First-principles data

With PET-OMat-S (machine-learned potential), we obtain for a sheet of PtNb2Se6 [C2/m] (1 layer) (remark: doubtful: it includes the strain energy of another functional's geometry) a formation energy of -0.70 eV/atom. With PET-OMat-S (machine-learned potential), we obtain for WMo2V8Hf [P3m1] a formation energy of -0.01 eV/atom. With r2SCAN-L, we obtain for TaMoSi2C4 [P3m1] (remark: doubtful: it includes the strain energy of another functional's geometry) a formation energy of 0.05 eV/atom. With HSE, we obtain for Zn2CuIrBa4 [P-6m2] (remark: doubtful: it includes the strain energy of another functional's geometry) a formation energy of -0.21 eV/atom. With GGA-PBEsol, we obtain for Al6Cu2Ir5Co [Pm] a formation energy of -0.22 eV/atom. Calculations on Hg5BeTe6 [Cm] with SevenNet-l3i5+D3(BJ) (machine-learned potential) yield a formation energy of -0.13 eV/atom. Calculations on TiV2Ag2S6 [C2/m] with GGA-PBEsol yield a formation energy of -0.83 eV/atom. With r²SCAN, we obtain for Nb2Ta3Hf2C7 [I4mm] a formation energy of -0.85 eV/atom. With GGA-PBEsol, we obtain for gallium vanadate [C2/m] a formation energy of -2.16 eV/atom. Calculations on Ba3Mg3CdAu4 [Cm] with GGA-PBEsol yield a formation energy of -0.57 eV/atom. With MS1, we obtain for NbPtAu [Cmcm] (remark: doubtful: it includes the strain energy of another functional's geometry) a formation energy of -0.54 eV/atom. Calculations on ordered In0.75Ga0.25Se [Cm] with DFT-LDA (remark: doubtful: it includes the strain energy of another functional's geometry) yield a formation energy of -0.47 eV/atom. With MACE-MPA-0 (machine-learned potential), we obtain for a 2D slab of ReWS4 [P-1] (1L) (remark: doubtful: it includes the strain energy of another functional's geometry) a formation energy of -0.56 eV/atom. Experiment gives BaO2 (I4/mmm) a formation enthalpy of -635.93 kJ/mol (298 K). With r²SCAN, we obtain for barium peroxide [Pnma] a formation energy of -2.06 eV/atom. With PET-OMat-S (machine-learned potential), we obtain for Ag2Te2S [C2/m] a formation energy of -0.01 eV/atom. With GGA-PBEsol, we obtain for ScLiSi2O6 [C2/c] a formation energy of -3.00 eV/atom. With HSE, we obtain for GaTi3 [Pm-3m] (remark: doubtful: it includes the strain energy of another functional's geometry) a formation energy of -0.30 eV/atom. With rev-vdW-DF2, we obtain for FeSnPb2O6 [R3] (remark: doubtful: it includes the strain energy of another functional's geometry) a formation energy of -1.42 eV/atom. Calculations on Al2AgSrSi [Imm2] with PET-OMat-S (machine-learned potential) yield a formation energy of -0.31 eV/atom. With rev-vdW-DF2, we obtain for Sc3In2AlN6 [Amm2] (remark: doubtful: it includes the strain energy of another functional's geometry) a formation energy of -1.14 eV/atom. Calculations on YCaS2 [P4/mmm] with GGA-PBEsol yield a formation energy of -2.16 eV/atom. With GGA-PBEsol, we obtain for Ni2Ca3Sr5S12 [R32] a formation energy of -1.53 eV/atom. Calculations on Ga5As4Sb [I-4m2] with HSE yield a formation energy of -0.40 eV/atom. Calculations on Al5Cu3IrRu [Cm] with GGA-PBEsol yield a formation energy of -0.43 eV/atom. Calculations on HfSSe [Cm] with MACE-MPA-0 (machine-learned potential) (remark: doubtful: it includes the strain energy of another functional's geometry) yield a formation energy of -1.47 eV/atom. Calculations on Cu4Sr3BaO8 [Cm] with GGA-PBEsol yield a formation energy of -1.78 eV/atom. Calculations on Ag2LiPO4 [I-4] with GGA-PBEsol yield a formation energy of -1.55 eV/atom. With LDA+SOC, we obtain for AlTa5Si2 [I4/mcm] (remark: doubtful: it includes the strain energy of another functional's geometry) a formation energy of -0.54 eV/atom. With r2SCAN+SOC, we obtain for YOs2Si2 [I4/mmm] (remark: doubtful: it includes the strain energy of another functional's geometry) a formation energy of -0.78 eV/atom. Calculations on FrAgS [Cmcm] with r²SCAN yield a formation energy of -0.79 eV/atom. With r²SCAN, we obtain for In2Au3CuIr2Sc8 [Pm] a formation energy of -0.79 eV/atom. Calculations on Cu6Y6Te2Se [P-62m] with GGA-PBEsol yield a formation energy of -0.75 eV/atom.